Calculated properties

ilmenite-type manganese metagermanate, 600 K; r2SCAN+U; phonon frequency at 50% of cumulative κ_lat (grain size 100 nm) 95 cm⁻¹; phonon frequency at 90% of cumulative κ_lat (grain size 100 nm) 261 cm⁻¹
InAl11O17 [P63/mmc], 600 K; r²SCAN; phonon frequency at 50% of cumulative κ_lat (grain size 100 nm) 145 cm⁻¹; phonon frequency at 90% of cumulative κ_lat (grain size 100 nm) 403 cm⁻¹
Ba2MgSnS5 [Cmc21], 300 K; r2SCAN+rVV10; phonon frequency at 50% of cumulative κ_lat (grain size 100 nm) 51 cm⁻¹; phonon frequency at 90% of cumulative κ_lat (grain size 100 nm) 165 cm⁻¹
K2NaAlP2 [Ibam], 300 K; r2SCAN+rVV10; phonon frequency at 50% of cumulative κ_lat (grain size 100 nm) 68 cm⁻¹; phonon frequency at 90% of cumulative κ_lat (grain size 100 nm) 202 cm⁻¹
Ag4MnGe2S7 [Cc], 300 K; r²SCAN; phonon frequency at 50% of cumulative κ_lat (grain size 100 nm) 24 cm⁻¹; phonon frequency at 90% of cumulative κ_lat (grain size 100 nm) 119 cm⁻¹
RuSeS [P213], 600 K; r²SCAN; phonon frequency at 50% of cumulative κ_lat (grain size 100 nm) 100 cm⁻¹; phonon frequency at 90% of cumulative κ_lat (grain size 100 nm) 170 cm⁻¹
CaMn8S16 [P-3m1], 300 K; r2SCAN+rVV10; phonon frequency at 50% of cumulative κ_lat (grain size 100 nm) 84 cm⁻¹; phonon frequency at 90% of cumulative κ_lat (grain size 100 nm) 177 cm⁻¹
Tb2Te4O11 [C2/c], 600 K; r²SCAN; phonon frequency at 50% of cumulative κ_lat (grain size 100 nm) 47 cm⁻¹; phonon frequency at 90% of cumulative κ_lat (grain size 100 nm) 227 cm⁻¹
VP2O7 [C2/c], 600 K; r2SCAN+U; phonon frequency at 50% of cumulative κ_lat (grain size 100 nm) 90 cm⁻¹; phonon frequency at 90% of cumulative κ_lat (grain size 100 nm) 627 cm⁻¹
SrHgO2 [R-3m], 300 K; r²SCAN; phonon frequency at 50% of cumulative κ_lat (grain size 100 nm) 54 cm⁻¹; phonon frequency at 90% of cumulative κ_lat (grain size 100 nm) 142 cm⁻¹
SrHf(BO3)2 [R-3], at 300 K; r²SCAN; phonon frequency at 50% of cumulative κ_lat (grain size 100 nm) 72 cm⁻¹; phonon frequency at 90% of cumulative κ_lat (grain size 100 nm) 216 cm⁻¹
manganotantalite (manganese tantalate), 300 K; r2SCAN+U; phonon frequency at 50% of cumulative κ_lat (grain size 100 nm) 72 cm⁻¹; phonon frequency at 90% of cumulative κ_lat (grain size 100 nm) 269 cm⁻¹
Fe(SeO4)F [C2/c], at 300 K; r2SCAN+U; phonon frequency at 50% of cumulative κ_lat (grain size 100 nm) 81 cm⁻¹; phonon frequency at 90% of cumulative κ_lat (grain size 100 nm) 312 cm⁻¹
FeCr2SeS3 [Cm], 300 K; r²SCAN; phonon frequency at 50% of cumulative κ_lat (grain size 100 nm) 72 cm⁻¹; phonon frequency at 90% of cumulative κ_lat (grain size 100 nm) 172 cm⁻¹
xenotime holmium orthophosphate, 300 K; r²SCAN; phonon frequency at 50% of cumulative κ_lat (grain size 100 nm) 87 cm⁻¹; phonon frequency at 90% of cumulative κ_lat (grain size 100 nm) 196 cm⁻¹
Ga2Se2S [Imm2], 300 K; r2SCAN+rVV10; phonon frequency at 50% of cumulative κ_lat (grain size 100 nm) 63 cm⁻¹; phonon frequency at 90% of cumulative κ_lat (grain size 100 nm) 112 cm⁻¹
BiNiSbO6 [P42nm], at 300 K; r2SCAN+U; phonon frequency at 50% of cumulative κ_lat (grain size 100 nm) 90 cm⁻¹; phonon frequency at 90% of cumulative κ_lat (grain size 100 nm) 219 cm⁻¹
Y3RuO7 [Amm2], at 300 K; r²SCAN; phonon frequency at 50% of cumulative κ_lat (grain size 100 nm) 79 cm⁻¹; phonon frequency at 90% of cumulative κ_lat (grain size 100 nm) 339 cm⁻¹
rhombohedral cadmium metastannate, 600 K; r²SCAN; phonon frequency at 50% of cumulative κ_lat (grain size 100 nm) 67 cm⁻¹; phonon frequency at 90% of cumulative κ_lat (grain size 100 nm) 189 cm⁻¹
MgCr2V2S8 [Imm2], at 300 K; r²SCAN; phonon frequency at 50% of cumulative κ_lat (grain size 100 nm) 58 cm⁻¹; phonon frequency at 90% of cumulative κ_lat (grain size 100 nm) 158 cm⁻¹
Sr3Cu2O5 [Immm], 300 K; r²SCAN; phonon frequency at 50% of cumulative κ_lat (grain size 100 nm) 103 cm⁻¹; phonon frequency at 90% of cumulative κ_lat (grain size 100 nm) 268 cm⁻¹
Lu2ZnO4 [C2/m], 300 K; r²SCAN; phonon frequency at 50% of cumulative κ_lat (grain size 100 nm) 62 cm⁻¹; phonon frequency at 90% of cumulative κ_lat (grain size 100 nm) 300 cm⁻¹
MgInAlTe4 [I-4], at 600 K; r2SCAN+rVV10; phonon frequency at 50% of cumulative κ_lat (grain size 100 nm) 34 cm⁻¹; phonon frequency at 90% of cumulative κ_lat (grain size 100 nm) 72 cm⁻¹
monocalcium aluminate-II, 300 K; r²SCAN; phonon frequency at 50% of cumulative κ_lat (grain size 100 nm) 82 cm⁻¹; phonon frequency at 90% of cumulative κ_lat (grain size 100 nm) 372 cm⁻¹
K4PtAs2 [R-3m], at 300 K; r2SCAN+rVV10; phonon frequency at 50% of cumulative κ_lat (grain size 100 nm) 32 cm⁻¹; phonon frequency at 90% of cumulative κ_lat (grain size 100 nm) 77 cm⁻¹
BiCoSeO6 [P-31c], 300 K; r2SCAN+U; phonon frequency at 50% of cumulative κ_lat (grain size 100 nm) 121 cm⁻¹; phonon frequency at 90% of cumulative κ_lat (grain size 100 nm) 361 cm⁻¹
BaLaAgSe2S [Cmcm], 300 K; r2SCAN+rVV10; phonon frequency at 50% of cumulative κ_lat (grain size 100 nm) 48 cm⁻¹; phonon frequency at 90% of cumulative κ_lat (grain size 100 nm) 117 cm⁻¹
Mn3PtO8 [R-3m], at 600 K; r2SCAN+U+rVV10; phonon frequency at 50% of cumulative κ_lat (grain size 100 nm) 112 cm⁻¹; phonon frequency at 90% of cumulative κ_lat (grain size 100 nm) 311 cm⁻¹
Dy(SeO3)Cl [Pnma], 300 K; r²SCAN; phonon frequency at 50% of cumulative κ_lat (grain size 100 nm) 47 cm⁻¹; phonon frequency at 90% of cumulative κ_lat (grain size 100 nm) 172 cm⁻¹
Cs2CdTe2 [Ibam], 300 K; r2SCAN+rVV10; phonon frequency at 50% of cumulative κ_lat (grain size 100 nm) 24 cm⁻¹; phonon frequency at 90% of cumulative κ_lat (grain size 100 nm) 61 cm⁻¹
La4YN5 [I4], 300 K; r²SCAN; phonon frequency at 50% of cumulative κ_lat (grain size 100 nm) 84 cm⁻¹; phonon frequency at 90% of cumulative κ_lat (grain size 100 nm) 297 cm⁻¹
normal spinel magnesium indium sulfide, 300 K; r²SCAN; phonon frequency at 50% of cumulative κ_lat (grain size 100 nm) 56 cm⁻¹; phonon frequency at 90% of cumulative κ_lat (grain size 100 nm) 184 cm⁻¹